First-principles data

crystal	symmetry	system	measured	functional	remark	result
SnGeTe2	No. 6	-	-	r2SCAN+rVV10	-	mean atomic volume 30 Å³ per atom
Fe2YBaO5	No. 123	-	-	r2SCAN+U	-	minimum Fe–O interatomic distance 1.99 Å; minimum Y–O interatomic distance 2.42 Å; minimum Ba–O interatomic distance 2.78 Å
tetragonal tin(II) oxide	No. 129	C hopping between interstitial positions, q = -2	-	r2SCAN	In r2SCAN a form with the displaced host atom further from the guest, or the host further rearranged, lies up to 0.8 eV below the lowest compact form	E_mig within the (0 0 1) plane 1.30 eV; three-dimensional diffusion barrier (upper limit) 1.96 eV
ZnAu3Mg2	No. 123	(100) face, top layer half a plane of Au, then Mg2Zn	-	r2SCAN	-	Δz of surface Au (positive away from the slab center) -0.12 Å
MoCaBa2O6	No. 225	(111) face, top layer half a plane of Ca, then Ba, from the bulk band edges	-	HSE06	-	CBM depth below vacuum 0.5 eV
6H-ZnS	P63mc	Al on Zn's site, site 2b at 1/3 2/3 0.17	ZnS (phase not stated): defect level below the conduction band 0.074 eV (single crystal, for Al, shallow donor, thermal ionisation energy), defect level below the conduction band 100 meV, or 0.1 eV (for Al, donor)	r2SCAN with HSE06 band edges	-	(+/0) level relative to the valence band maximum 3.35 eV; (+/0) level's depth below the conduction band minimum 0.04 eV
low-temperature monoclinic barium bismuth oxide	No. 14	(111) face, top layer 2 O, then 2 O and O, from the bulk band edges	-	r2SCAN	-	valence band maximum below the vacuum level 4.8 eV
changchengite (IrBiS)	-	F atom occupying a S lattice site, in the growth limit that most favours this defect	-	r2SCAN with HSE06 band edges	-	ΔHf (EF = E_VBM + Eg/2) 2.12 eV
Nb2Cs5S4Cl9	No. 71	missing Nb atom	-	r2SCAN+rVV10 with HSE06 band edges	further charges may be stable	unpaired electron count at charge 0 1; unpaired electron count at charge -1 0.00; unpaired electron count at charge -2 1; unpaired electron count at charge -3 0.00
manganese thiophosphate	No. 162	-	-	r2SCAN+rVV10	-	E_form -0.7 eV per atom
TiAl4O8	No. 12	missing Al atom, Wyckoff 4i, at 0.46 0 0.29 in direct coordinates	-	r2SCAN with HSE06 band edges	-	(2-/3-) level relative to the valence band maximum 2.06 eV; (2-/3-) level's depth below the conduction band minimum 2.11 eV
AlTi2N	No. 166	(0001) face, top layer Ti, then N	-	r2SCAN	-	workfunction 4.7 eV